DFT results

r2SCAN + harmonic transition-state theory predicts that interstitial P diffusion in rhodium monosilicide in Pnma (P on the Si site with that atom kicked out in the ground state, along the fastest diffusion direction, [010], PH3 and H2 at 1 bar each, assuming a dilute solution and no compound formation) (remark: not checked against measurements; the lowest interstitial has a host atom off its site, which may take a high barrier to reach; in the undisturbed crystal it would dissolve less, bind to vacancies more strongly and perhaps move faster; one saddle of the network is mostly a move of host atoms, with an assumed prefactor; one hop wasn't confirmed by a DFT saddle, so a barrier may be higher; reaching this path from the most stable site may cost more) has a log10 P (permeability in atoms/m/s, T = 100 °C) of -24.5, a log10 P (permeability in atoms/m/s, T = 400 °C) of -3.7 and a log10 P (permeability in atoms/m/s, T = 800 °C) of 6.2. RPBE + harmonic transition-state theory on rescaled r2SCAN geometries and vibrations gives interstitial Cl diffusion in niobium(IV) carbide in Fm-3m (Cl on the C sublattice in equilibrium, displaced C ejected, ambient 1 bar of Cl2, dilute-limit, compound formation neglected) (remark: not checked against measurements; the defect's cell may have distorted, which slightly raises its energy; the small cell strains the interstitial, raising its energy; the small cell strains the saddle, raising its energy; a lower path may have been missed; reaching this path from the most stable site may cost more) a log10 P (permeability in atoms/m/s, T = 100 °C) of -130.8, a log10 P (permeability in atoms/m/s, T = 400 °C) of -64.7 and a log10 P (permeability in atoms/m/s, T = 800 °C) of -34.0. PBEsol + harmonic transition-state theory on rescaled r2SCAN geometries and vibrations gives interstitial I diffusion in titanium disilicide in Fddd (at the energy minimum I displaces one Si and sits on its site, along [001], the direction of fastest diffusion (a ≤ b ≤ c), p(HI) = p(H2) = 1 bar, dilute-limit approximation, compound formation neglected) (remark: not checked against measurements; the small cell strains the interstitial, raising its energy; the small cell strains the saddle, raising its energy; one saddle of the network is mostly a move of host atoms, with an assumed prefactor; one hop wasn't confirmed by a DFT saddle, so a barrier may be higher) a log10 P (permeability in atoms/m/s, T = 100 °C) of -84.9, a log10 P (permeability in atoms/m/s, T = 400 °C) of -39.5 and a log10 P (permeability in atoms/m/s, T = 800 °C) of -18.4. r2SCAN + harmonic transition-state theory gives Br migration by the interstitial mechanism in ZrN in Fm-3m (at rest Br takes a site of N and pushes that atom out, under 1 bar each of HBr and H2, as if the solution stayed dilute and no compound formed) (remark: not checked against measurements; the small cell strains the interstitial, raising its energy; the small cell strains the saddle, raising its energy) a log10 P (permeability in atoms/m/s, T = 100 °C) of -148.9, a log10 P (permeability in atoms/m/s, T = 400 °C) of -75.1 and a log10 P (permeability in atoms/m/s, T = 800 °C) of -40.8.